{"compound": "YPSe2S2", "space_group": "P-1", "system": "at 600 K", "method": "r2SCAN+rVV10", "phonon frequency at which cumulative κ_lat reaches 50% of the total [cm-1]": 30, "phonon frequency at which cumulative κ_lat reaches 90% of the total [cm-1]": 89}
{"compound": "Zr2TiO6", "space_group": "P4_2/mnm", "method": "hybrid DFT (HSE06)", "ion-clamped dielectric constant": 4.84, "refractive index (RI)": 2.20, "birefringence δ": 0.129, "sub-bandgap reflectance": 0.141, "αe [Å³ per formula unit]": 14.5}
{"compound": "Hf2ZrPt4Sb4", "space_group": "I-42m", "method": "r2SCAN with spin–orbit coupling", "remark": "The undoped crystal's own electrons and holes change the coefficient by 10 μV/K or more up to 10¹⁸ per cm³ at 900 K, and the second set's often at heavier doping and lower temperature too. Those values hang on the gap, and on giving electrons and holes the same relaxation time. HSE06 gives these bands a gap of 1.33 eV", "undoped electrical conductivity over relaxation time at 600 K [×10¹⁸ per Ω m s]": 0.00011, "undoped electrical conductivity over relaxation time at 900 K [×10¹⁸ per Ω m s]": 0.0091}
{"compound": "HfS2", "space_group": "P2_1/m", "system": "at 600 K", "method": "DFT (r2SCAN)", "lattice thermal conductivity along the a axis [W/mK]": 2.8, "κ_lat (b axis) [W/mK]": 4.7, "c-axis lattice thermal conductivity [W/mK]": 5.1}
{"compound": "LiLa4AuO8", "space_group": "Cmmm", "system": "at 300 K", "method": "DFT (r2SCAN)", "intragranular κ_lat along the a axis (grain size 100 nm) [W/mK]": 4.3, "b-axis lattice thermal conductivity of a single 100 nm grain [W/mK]": 2.7, "lattice thermal conductivity along the c axis within a single 100 nm grain [W/mK]": 4.2}
{"compound": "Ga2(HPO3)3", "space_group": "P6_3/m", "method": "DFT (r2SCAN)", "rms vibrational amplitude of oxygen in the c direction at 298 K [Å]": 0.097, "r.m.s. amplitude of thermal vibration of O transverse to the c-axis at T = 298 K [Å]": 0.118}
{"compound": "Sr2Sb2O2Te3", "space_group": "C2/m", "system": "electrons", "method": "r2SCAN with spin–orbit coupling", "remark": "The undoped crystal's own electrons and holes change the coefficient by 10 μV/K or more up to 10¹⁹ per cm³ at 600 K and up to 10²⁰ at 900 K, and the second set's often at heavier doping and lower temperature too. Those values hang on the gap, and on giving electrons and holes the same relaxation time. r2SCAN usually makes a gap too narrow. HSE06 gives these bands a gap of 0.53 eV", "thermopower S with 1e+18 carriers/cm³ at 300 K [μV/K]": -526, "thermopower S with 1e+19 carriers/cm³ at 300 K [μV/K]": -330, "thermopower S with 1e+20 carriers/cm³ at 300 K [μV/K]": -145, "thermopower S with 1e+21 carriers/cm³ at 300 K [μV/K]": -53}
{"compound": "Sc2SiO5", "space_group": "I4_1/amd", "system": "mobile electrons", "method": "r2SCAN with spin–orbit coupling", "thermopower S with 1e+18 carriers/cm³ at 300 K [μV/K]": -465, "thermopower S with 1e+19 carriers/cm³ at 300 K [μV/K]": -271, "thermopower S with 1e+20 carriers/cm³ at 300 K [μV/K]": -104, "thermopower S with 1e+21 carriers/cm³ at 300 K [μV/K]": -26}
{"compound": "Ba6PdSe5", "space_group": "C2/m", "system": "at 300 K", "method": "r2SCAN+rVV10", "cubic-to-harmonic force ratio in percent at classical thermal displacements": 21, "Γ_4ph as a percentage of Γ_total for heat-carrying phonons": 12}
{"compound": "Ag3Sn2Si3P6", "space_group": "I-43m", "system": "Si 2p core level, reference: silicon, in space group 227", "method": "DFT (r2SCAN)", "core-level-to-VBM binding energy difference [eV]": 100.75, "XPS binding energy shift [eV]": 1.96, "core-level shift in the initial-state approximation [eV]": 1.97, "relaxation contribution to the binding energy shift [eV]": -0.01}
{"compound": "GdMoO4Br", "space_group": "P-1", "method": "hybrid DFT (HSE06)", "ion-clamped dielectric constant": 3.64, "refractive index (RI)": 1.91, "birefringence δ": 0.119, "sub-bandgap reflectance": 0.097, "αe [Å³ per formula unit]": 14.1}
{"compound": "Sr2SnO2Se2", "space_group": "C2/m", "method": "DFT (r2SCAN)", "phonon contribution to the Helmholtz free energy (T = 50 K) [meV per atom]": 38, "phonon contribution to the Helmholtz free energy (T = 100 K) [meV per atom]": 34, "phonon contribution to the Helmholtz free energy (T = 200 K) [meV per atom]": 15, "phonon contribution to the Helmholtz free energy (T = 298 K) [meV per atom]": -14, "phonon contribution to the Helmholtz free energy (T = 600 K) [meV per atom]": -144, "phonon contribution to the Helmholtz free energy (T = 1000 K) [meV per atom]": -374}
{"compound": "LiSi2B", "space_group": "P4_2/nmc", "method": "r2SCAN with spin–orbit coupling", "relaxation-time-normalized electrical conductivity of the undoped crystal parallel to the a axis at 900 K [×10¹⁸ per Ω m s]": 0.0034, "conductivity-to-relaxation-time ratio (undoped, c direction, 900 K) [×10¹⁸ per Ω m s]": 0.0033}
{"compound": "BaI2", "space_group": "P-62m", "method": "r2SCAN+rVV10", "E_above_hull [meV per atom]": 0.0, "E_coh per atom [eV per atom]": 3.81, "mass per unit volume [g cm⁻³]": 5.22, "formation energy per atom including spin-orbit coupling [eV per atom]": -2.078, "experiment": "BaI2 (Pnma): cohesive energy 237 kcal/mol, density 5.15 g/cm³ (printed as specific gravity), formation enthalpy -605 kJ/mol, or -2.09 eV/atom (298 K)"}
{"compound": "Mn2GeSe4", "space_group": "Pnma", "method": "DFT (r2SCAN)", "Se rms displacement from equilibrium along a, ⟨u_a²⟩^(1/2), at 298 K [Å]": 0.105, "√⟨u_b²⟩ of Se at 298 K [Å]": 0.108, "rms vibrational amplitude of selenium in the c direction at 298 K [Å]": 0.097}
{"compound": "beta-PbO2", "space_group": "P4_2/mnm", "method": "DFT (r2SCAN)", "Pb–O nearest-neighbor distance [Å]": 2.17}
{"compound": "CoTaTe2", "space_group": "P3m1", "method": "HSE06 with spin–orbit coupling", "relaxation-time-normalized electrical conductivity of the undoped crystal parallel to the a axis at 600 K [×10¹⁸ per Ω m s]": 0.015, "relaxation-time-normalized electrical conductivity of the undoped crystal parallel to the a axis at 900 K [×10¹⁸ per Ω m s]": 0.30, "conductivity-to-relaxation-time ratio (undoped, c direction, 600 K) [×10¹⁸ per Ω m s]": 0.012, "conductivity-to-relaxation-time ratio (undoped, c direction, 900 K) [×10¹⁸ per Ω m s]": 0.18}
{"compound": "Eu2CdAs2", "space_group": "Cmc2_1", "method": "r2SCAN+rVV10", "Cd–As nearest-neighbor distance [Å]": 2.67, "Eu–As nearest-neighbor distance [Å]": 2.98}
{"compound": "Ge2SiS4", "space_group": "P2_1/c", "system": "mobile electrons", "method": "r2SCAN with spin–orbit coupling", "thermopower S with 1e+18 carriers/cm³ at 300 K [μV/K]": -625, "thermopower S with 1e+19 carriers/cm³ at 300 K [μV/K]": -428, "thermopower S with 1e+20 carriers/cm³ at 300 K [μV/K]": -236, "thermopower S with 1e+21 carriers/cm³ at 300 K [μV/K]": -77}
{"compound": "C15 HfW2", "method": "PBEsol with spin–orbit coupling", "critical temperature for superconductivity with Coulomb parameter μ* = 0.10 [K]": 0.00, "critical temperature for superconductivity with Coulomb parameter μ* = 0.16 [K]": 0.00}
{"compound": "AgBi2RhO6", "space_group": "R3", "method": "HSE06 with spin–orbit coupling", "thermopower S (undoped, a direction, 600 K) [μV/K]": -281, "thermopower S (undoped, a direction, 900 K) [μV/K]": -208, "intrinsic Scc(600 K) [μV/K]": -433, "intrinsic Scc(900 K) [μV/K]": -304}
{"compound": "DyPS4", "space_group": "I41/acd", "method": "DFT (r2SCAN)", "Dy RMS displacement per axis at 0 K [Å]": 0.037, "P RMS displacement per axis at 0 K [Å]": 0.046, "S RMS displacement per axis at 0 K [Å]": 0.055}
{"compound": "AgPdRhO4", "space_group": "Imma", "system": "mobile electrons", "method": "r2SCAN with spin–orbit coupling", "remark": "The undoped crystal's own electrons and holes change the coefficient by 10 μV/K or more up to 10¹⁸ per cm³ at 300 K, up to 10¹⁹ at 600 K and up to 10²⁰ at 900 K, and the second set's often at heavier doping and lower temperature too. Those values hang on the gap, and on giving electrons and holes the same relaxation time. r2SCAN usually makes a gap too narrow. HSE06 gives these bands a gap of 1.21 eV", "thermopower S with 1e+18 carriers/cm³ at 900 K [μV/K]": -138, "thermopower S with 1e+19 carriers/cm³ at 900 K [μV/K]": -146, "thermopower S with 1e+20 carriers/cm³ at 900 K [μV/K]": -198, "thermopower S with 1e+21 carriers/cm³ at 900 K [μV/K]": -153}
{"compound": "TlAs2O6", "space_group": "P-31m", "method": "DFT (r2SCAN)", "ion-clamped dielectric constant": 4.21, "lattice contribution to the static dielectric constant": 9.04, "refractive index (RI)": 2.05, "birefringence δ": 0.007, "sub-bandgap reflectance": 0.119, "αe [Å³ per formula unit]": 14.1}
{"compound": "Zn3BeO4", "space_group": "Pmn2_1", "system": "hole transport", "method": "r2SCAN with spin–orbit coupling", "thermopower S with 1e+18 carriers/cm³ at 900 K [μV/K]": 802, "thermopower S with 1e+19 carriers/cm³ at 900 K [μV/K]": 604, "thermopower S with 1e+20 carriers/cm³ at 900 K [μV/K]": 408, "thermopower S with 1e+21 carriers/cm³ at 900 K [μV/K]": 223}
{"compound": "BiAsTeSe2", "space_group": "R3m", "system": "at 300 K", "method": "r2SCAN+rVV10", "50% thermal conductivity accumulation frequency at 100 nm grain size [cm-1]": 37, "90% thermal conductivity accumulation frequency at 100 nm grain size [cm-1]": 113}
{"compound": "ZnNiTiO4", "space_group": "Imma", "system": "at 600 K", "method": "r2SCAN+U", "intragranular κ_lat along the a axis (grain size 100 nm) [W/mK]": 3.5, "b-axis lattice thermal conductivity of a single 100 nm grain [W/mK]": 5.5, "lattice thermal conductivity along the c axis within a single 100 nm grain [W/mK]": 3.2}
{"compound": "HfZr2N", "space_group": "Cmc21", "method": "DFT (r2SCAN)", "resistivity temperature coefficient α at 300 K [% per K]": 0.39, "electrical resistivity at 77 K [μΩ·cm]": 8.2, "ρ_wire (8 nm, 300 K, best of three axes) [μΩ·cm]": 49, "current-weighted carrier mean free path ℓ (300 K) [nm]": 3.9, "Drude relaxation time at 300 K [fs]": 12, "Wiedemann–Franz estimate of κe at T = 300 K [W/mK]": 12}
{"compound": "α-Ga4GeO8", "method": "DFT (r2SCAN)", "large-polaron binding energy for holes [meV]": 426, "electron polaron binding energy (Fröhlich model) [meV]": 97}
{"compound": "Sr3ZnSb2O9", "space_group": "P-3m1", "method": "hybrid DFT (HSE06)", "ion-clamped dielectric constant": 3.79, "refractive index (RI)": 1.95, "birefringence δ": 0.016, "sub-bandgap reflectance": 0.103, "αe [Å³ per formula unit]": 22.1}
{"compound": "Cs4CaNi3F12", "space_group": "R-3m", "system": "at 300 K", "method": "r2SCAN+U", "50% thermal conductivity accumulation frequency at 100 nm grain size [cm-1]": 46, "90% thermal conductivity accumulation frequency at 100 nm grain size [cm-1]": 245}
{"compound": "Ge4SeS3", "space_group": "P-1", "method": "r2SCAN with spin–orbit coupling", "remark": "The undoped crystal's own electrons and holes change the coefficient by 10 μV/K or more up to 10¹⁸ per cm³ at 900 K, and the second set's often at heavier doping and lower temperature too. Those values hang on the gap, and on giving electrons and holes the same relaxation time. r2SCAN usually makes a gap too narrow. HSE06 gives these bands a gap of 1.60 eV", "intrinsic conductivity normalised by the scattering time τ along the axis of highest σ at 600 K [×10¹⁸ per Ω m s]": 8.5e-05, "intrinsic conductivity normalised by the scattering time τ along the axis of highest σ at 900 K [×10¹⁸ per Ω m s]": 0.0095, "undoped electrical conductivity over relaxation time along the second principal axis at 600 K [×10¹⁸ per Ω m s]": 3.7e-05, "undoped electrical conductivity over relaxation time along the second principal axis at 900 K [×10¹⁸ per Ω m s]": 0.0047, "σ3/τ (undoped, 600 K) [×10¹⁸ per Ω m s]": 2.7e-05, "σ3/τ (undoped, 900 K) [×10¹⁸ per Ω m s]": 0.0038}